When a neutral Mg-on-Sb antisite defect in Mg2Pt5Sb in No. 55 (32-atom supercell, referenced to the pure elements) is calculated with HSE06 (remark: doubtful: it includes the strain energy of another functional's geometry), the formation energy is -1.07 eV.
We ran LAK on P-site As (next to 3 Ru and 6 Zr) in zirconium ruthenium phosphide in No. 157 (site fraction 1/9) (remark: doubtful: the average over energy may be far from the value at the Fermi level itself, and can even change the other way) and found that its density of states within about 0.4 eV of the Fermi level is 0.467 states/eV per atom.
We ran r2SCAN on Al-site Se (4-fold site) in dicalcium aluminate in No. 46 (site fraction 1/8) and found that its theoretical gap between filled and empty levels is 1.027 eV.
When a neutral I-site vacancy (site 2 of 2) in Sn3Br2I4 in No. 164 (simulation box of 36 atoms) is calculated with rVV10 (remark: doubtful: the moment doesn't fit the electron count, so bands are partly filled on this k-mesh), the net spin moment of the cell is 0.556 μB and the largest spin moment on one atom is 0.070 μB.
We ran PET-OMat-S (machine-learned potential) on Y8Ge3Se5 in No. 166 and found that its elastic constant C44 is 54.92 GPa, its highest zone-centre vibration of the computed cell is 204.4 cm⁻¹, its Poisson's ratio (Hill average) is 0.246, its longitudinal speed of sound in a polycrystal is 4.710 km/s, its transverse speed of sound in a polycrystal is 2.733 km/s and its elastic Debye temperature is 309.4 K.
We ran r2SCAN+rVV10 on a neutral O-site vacancy (site 1 of 3) in Sr2CaNbO6 in No. 14 (simulation box of 40 atoms) and found that its density of states within about 0.4 eV of the Fermi level is 0.731 states/eV per atom.
We ran HSE06 on the (100) surface of AgInS2 in Pna21 (10.5 Å film) and found that its surface energy is 0.40 J/m2.
We ran PBEsol on a neutral Cs-site vacancy in CsBeBr3 in No. 12 (40-atom supercell, referenced to the pure elements) and found that its formation energy is 5.00 eV.